Computed values

Task: estimate the HSE06 result for the neutral bromine vacancy (V_Br) in BrNaO2 [P2_1/c] (32-site supercell).
Answer: computed gap between filled and empty levels 0.000 eV

Q: What does r2SCAN give for the Co3Fe2Mn2(101) surface [I4/mmm] (film 8.2 angstroms in thickness)?
A: The mean distance to the nearest neighbour is 2.413 Å, the distance between the film's outermost nuclei is 8.079 Å and the shortest distance between two atoms is 2.287 Å.

Task: estimate the HSEsol result for a (100) surface slab of As2BaIrRu (slab thickness of about 8 Å).
Answer: computed band gap 0.00 eV

Task: estimate the SevenNet-l3i5 (machine-learned potential) result for the neutral barium self-interstitial (Ba_i) in B3Ba4N6Na [Im-3m] (28-atom host supercell, chemical potentials taken from the elemental phases).
Answer: formation energy 3.74 eV

Task: estimate the rVV10 result for neutral platinum on the tellurium site (Pt_Te) in Pt2S2SeTe [P2/m] (24-atom host supercell, chemical potentials taken from the elemental phases).
Answer: formation energy 0.69 eV

Q: What does HSE06 give for the AgAu2Nb(11-20) surface [R3m] (film 4.4 angstroms in thickness) (remark: doubtful: it includes the strain energy of another functional's geometry)?
A: The surface energy is 1.23 J/m².

Task: estimate the rVV10 result for a sheet of MoSeTe [Pnnm] (2 layers).
Answer: cleavage energy 0.48 J/m²

Task: estimate the sX-LDA result for the neutral tellurium vacancy (V_Te) (next to 1 Cd, 1 Hg and 2 Mg) in Cd2HgMgTe4 [Pm] (32-site supercell).
Answer: computed widest gap near the Fermi level 1.347 eV and computed gap between filled and empty levels 1.347 eV

Q: What does r2SCAN+rVV10 give for LaRuSn3 [I4mm]?
A: The density of states within about 0.4 eV of the Fermi level is 0.412 states/eV per atom.

Q: What does r2SCAN give for scandium-site indium (In_Sc) (8-fold site) in Ge3Sc5 [P6_3/mcm] (1 of 20 replaced)?
A: The substitution energy is 1.82 eV.

Task: estimate the SevenNet-0 (machine-learned potential) result for a neutral Eu vacancy in Eu3B2O6 [R-3c] (44-atom cell, from the pure elements).
Answer: formation energy 1.45 eV

Q: What does OFR2 give for a neutral Au vacancy in CaAu [Cmcm] (24-atom cell, Au-rich) (remark: doubtful: it includes the strain energy of another functional's geometry)?
A: The formation energy is 1.56 eV.